Computed values

With r²SCAN+rVV10, we obtain for OsHg2Cl8 [C2/m] a calculated direct gap Eg^dir of 1.30 eV and a calculated Eg (with SOC) of 0.96 eV.
With r²SCAN, we obtain for Zn3CrZr4 [P4/mmm] a stiffness coefficient c11 of 148 GPa, a stiffness coefficient c12 of 88.8 GPa, a stiffness coefficient c13 of 89.8 GPa, a stiffness coefficient c33 of 136 GPa, a stiffness coefficient c44 of 72.1 GPa and a stiffness coefficient c66 of 66.3 GPa.
With r²SCAN, we obtain for Sn5Nb6Sc [R-3m] a DOS(EF) of 0.37 per eV per atom.
With r²SCAN, we obtain for alpha-Al3Ce [P63/mmc] a density ρ of 4.33 g/cm³. Experimentally, it has a density of 4.297 g/cm³ (X-ray density).
With r²SCAN+U shifted to the HSE06 gap, we obtain for LiNi2TeO6 [R3] a calculated energy difference ΔE (absorption onset minus band gap) of 0.11 eV, a threshold energy for direct absorption of 10 per micrometer of 2.46 eV, a direct absorption coefficient at 589 nm of 0.00 per μm and an ideal solar cell efficiency for a 0.5 μm thick absorber with direct absorption only of 13.6 %.
With r²SCAN, we obtain for CsAcS2O8 [P21/m] a S 3p electron count per atom (filled states) of 1.2, a band center ε_3p − E_VBM of occupied S states of -5.91 eV, an O 2p electron count per atom (filled states) of 4.8 and a band center ε_2p − E_VBM of occupied O states of -2.56 eV.
With r²SCAN, we obtain for GaV3C [Cmcm] (remark: metallic, and in good metals electrons carry most of the heat) an electronic thermal conductivity LσT at 300 K (Wiedemann–Franz) of 10 W/(m·K), a B/G ratio of 2.10, a longitudinal wave velocity of 7.01 km s⁻¹, a transverse sound velocity of 3.78 km s⁻¹, a mean sound speed of 4.22 km s⁻¹, a Debye temperature (ΘD) of 549 K and a κ_min of 1.5 W/(m·K).
Calculations on Os7Er4Ge6 [Im-3m] with r²SCAN yield a reflectance dip wavelength of 420 nm and a minimum reflectance of the dip of 40 %.
Calculations on Sc8C3N [R-3m] with r²SCAN yield a reflectance at a wavelength of 450 nm of 29 %, a reflectance at a wavelength of 550 nm of 30 %, a reflectance at a wavelength of 633 nm of 41 % and a reflectance at a wavelength of 650 nm of 41 %.
Calculations on NiSr2H6 [Cmce] with r²SCAN shifted to the HSE06 gap yield a refractive index n (λ → ∞) of 2.54, an optical permittivity ε_opt of 6.48, an index of refraction at 589 nm of 3.46, a zero-frequency electronic birefringence Δn(0) of 0.701, a birefringence Δn at 589 nm of 1.822 and a threshold energy for direct absorption of 1 per micrometer of 2.34 eV.
Calculations on Mn2CaRb3Br9 [P-3m1] with r²SCAN+U+rVV10 yield a magnetic moment of 0.0 μB/atom.
With r²SCAN+rVV10, we obtain for Sr2SnS4 [Ama2] a hole effective mass along [100] of 1.7 m_0, a hole mass along the b-axis of 2.4 m_0 and a hole eff. mass (c direction) of 2.7 m_0.